DFT results

| Formula | Space group | Method | Result |
|---|---|---|---|
| V₂MnRh₃ | Cmmm, orthorhombic | r²SCAN | interband contribution to ε2 at 0.5 eV 56; interband contribution to ε2 at 0.75 eV 43; interband contribution to ε2 at 1 eV 46; interband contribution to ε2 at 1.25 eV 51; interband contribution to ε2 at 1.5 eV 40; interband contribution to ε2 at 2 eV 40 |
| HfRhPdIn | F4̄3m, cubic | r²SCAN | interband contribution to ε2 at 3 eV 15; interband contribution to ε2 at 5 eV 12 |
| Ba2Pd2As | C2/m | r2SCAN+rVV10 | interband contribution to ε2 at 3 eV 8.2; interband contribution to ε2 at 5 eV 4.6 |
| Y₂PdPt | P4/mmm, tetragonal | r²SCAN | interband contribution to ε2 at 0.5 eV 23; interband contribution to ε2 at 0.75 eV 8.8; interband contribution to ε2 at 1 eV 6.1; interband contribution to ε2 at 1.25 eV 9.6; interband contribution to ε2 at 1.5 eV 11; interband contribution to ε2 at 2 eV 7.8 |
| Zr₃Nb | Cmcm, orthorhombic | r²SCAN | interband contribution to ε2 at 0.5 eV 103; interband contribution to ε2 at 0.75 eV 73; interband contribution to ε2 at 1 eV 51; interband contribution to ε2 at 1.25 eV 52; interband contribution to ε2 at 1.5 eV 40; interband contribution to ε2 at 2 eV 26 |
| TiNb₂ | I4/mmm, tetragonal | r²SCAN | interband contribution to ε2 at 0.5 eV 118; interband contribution to ε2 at 0.75 eV 49; interband contribution to ε2 at 1 eV 54; interband contribution to ε2 at 1.25 eV 32; interband contribution to ε2 at 1.5 eV 21; interband contribution to ε2 at 2 eV 16 |
| ScPt₃In₂ | Cmmm, orthorhombic | r²SCAN | interband contribution to ε2 at 3 eV 13; interband contribution to ε2 at 5 eV 10 |
| TiNi₃Al₂ | P3̄m1, trigonal | r²SCAN | interband contribution to ε2 at 3 eV 14; interband contribution to ε2 at 5 eV 9.0 |
| BaCaNiZn | R3m, rhombohedral | r2SCAN+rVV10 | interband contribution to ε2 at 0.5 eV 83; interband contribution to ε2 at 0.75 eV 50; interband contribution to ε2 at 1 eV 23; interband contribution to ε2 at 1.25 eV 22; interband contribution to ε2 at 1.5 eV 20; interband contribution to ε2 at 2 eV 11 |
| Ba₂Pt₆SnAs | C2/m, monoclinic | r²SCAN | interband contribution to ε2 at 3 eV 10; interband contribution to ε2 at 5 eV 5.5 |
| Sr₃InGaSn₂ | Imm2, orthorhombic | r²SCAN | interband contribution to ε2 at 3 eV 12; interband contribution to ε2 at 5 eV 5.3 |
| CrMn₂Co | Fm3̄m, cubic | r²SCAN | interband contribution to ε2 at 3 eV 23; interband contribution to ε2 at 5 eV 8.8 |
| Y₅Pt₂Au₂ | Cmce, orthorhombic | r²SCAN | interband contribution to ε2 at 0.5 eV 81; interband contribution to ε2 at 0.75 eV 56; interband contribution to ε2 at 1 eV 37; interband contribution to ε2 at 1.25 eV 30; interband contribution to ε2 at 1.5 eV 23; interband contribution to ε2 at 2 eV 17 |
| SrIn₂ | Imma, orthorhombic | r²SCAN | interband contribution to ε2 at 0.5 eV 29; interband contribution to ε2 at 0.75 eV 30; interband contribution to ε2 at 1 eV 29; interband contribution to ε2 at 1.25 eV 26; interband contribution to ε2 at 1.5 eV 25; interband contribution to ε2 at 2 eV 33 |
| CrNi₂Rh₅ | I4/mmm, tetragonal | r²SCAN | interband contribution to ε2 at 0.5 eV 136; interband contribution to ε2 at 0.75 eV 76; interband contribution to ε2 at 1 eV 61; interband contribution to ε2 at 1.25 eV 60; interband contribution to ε2 at 1.5 eV 52; interband contribution to ε2 at 2 eV 34 |
| Ta₂Ru₃Pd₃ | Pmmm, orthorhombic | r²SCAN | interband contribution to ε2 at 0.5 eV 56; interband contribution to ε2 at 0.75 eV 44; interband contribution to ε2 at 1 eV 34; interband contribution to ε2 at 1.25 eV 31; interband contribution to ε2 at 1.5 eV 31; interband contribution to ε2 at 2 eV 40 |
| Sc₂Ga₃Si₂ | C2/m, monoclinic | r²SCAN | interband contribution to ε2 at 3 eV 21; interband contribution to ε2 at 5 eV 10 |
| NiPt2Te6 | C2/m | r2SCAN+rVV10 | interband contribution to ε2 at 0.5 eV 21; interband contribution to ε2 at 0.75 eV 20; interband contribution to ε2 at 1 eV 21; interband contribution to ε2 at 1.25 eV 21; interband contribution to ε2 at 1.5 eV 21; interband contribution to ε2 at 2 eV 22 |
| La₂Ir | P3̄m1, trigonal | r2SCAN+rVV10 | interband contribution to ε2 at 3 eV 9.8; interband contribution to ε2 at 5 eV 6.9 |
| Sr₂AgAu₆Si | C2/m, monoclinic | r²SCAN | interband contribution to ε2 at 0.5 eV 71; interband contribution to ε2 at 0.75 eV 54; interband contribution to ε2 at 1 eV 36; interband contribution to ε2 at 1.25 eV 27; interband contribution to ε2 at 1.5 eV 22; interband contribution to ε2 at 2 eV 13 |
| Sn₆SeS₅ | C2/m, monoclinic | r2SCAN+rVV10 | interband contribution to ε2 at 3 eV 23; interband contribution to ε2 at 5 eV 6.1 |
| CaLa₂Pt₉ | R3̄m, rhombohedral | r²SCAN | interband contribution to ε2 at 0.5 eV 90; interband contribution to ε2 at 0.75 eV 43; interband contribution to ε2 at 1 eV 31; interband contribution to ε2 at 1.25 eV 34; interband contribution to ε2 at 1.5 eV 34; interband contribution to ε2 at 2 eV 21 |
| Ca₃Ni₂As₃ | Cmcm, orthorhombic | r²SCAN | interband contribution to ε2 at 3 eV 8.1; interband contribution to ε2 at 5 eV 7.4 |
| Y₂ScZrN₄ | P2/m, monoclinic | r²SCAN | interband contribution to ε2 at 3 eV 3.8; interband contribution to ε2 at 5 eV 4.2 |
| AuZn₂ | Cmcm, orthorhombic | r²SCAN | interband contribution to ε2 at 3 eV 14; interband contribution to ε2 at 5 eV 4.1 |
| Sc₂HfPd₃Ge₃ | Amm2, orthorhombic | r²SCAN | interband contribution to ε2 at 0.5 eV 46; interband contribution to ε2 at 0.75 eV 18; interband contribution to ε2 at 1 eV 16; interband contribution to ε2 at 1.25 eV 16; interband contribution to ε2 at 1.5 eV 17; interband contribution to ε2 at 2 eV 18 |
| ordered GeSe₀.₂S₀.₈ | C2/m, monoclinic | r²SCAN | interband contribution to ε2 at 0.5 eV 7.0; interband contribution to ε2 at 0.75 eV 13; interband contribution to ε2 at 1 eV 18; interband contribution to ε2 at 1.25 eV 25; interband contribution to ε2 at 1.5 eV 37; interband contribution to ε2 at 2 eV 42 |
| CaInGa | C2/m, monoclinic | r²SCAN | interband contribution to ε2 at 0.5 eV 29; interband contribution to ε2 at 0.75 eV 28; interband contribution to ε2 at 1 eV 28; interband contribution to ε2 at 1.25 eV 24; interband contribution to ε2 at 1.5 eV 27; interband contribution to ε2 at 2 eV 30 |
| Ba₂ZnBi₆ | C2/m, monoclinic | r2SCAN+rVV10 | interband contribution to ε2 at 3 eV 10; interband contribution to ε2 at 5 eV 5.6 |
| BaCuGaGe₂ | I4̄m2, tetragonal | r²SCAN | interband contribution to ε2 at 3 eV 15; interband contribution to ε2 at 5 eV 8.3 |
| CaMg₃Zn₃ | P2₁/m, monoclinic | r²SCAN | interband contribution to ε2 at 3 eV 7.7; interband contribution to ε2 at 5 eV 2.6 |
| Y₂Zn₂Ga | Cmmm, orthorhombic | r²SCAN | interband contribution to ε2 at 3 eV 14; interband contribution to ε2 at 5 eV 6.5 |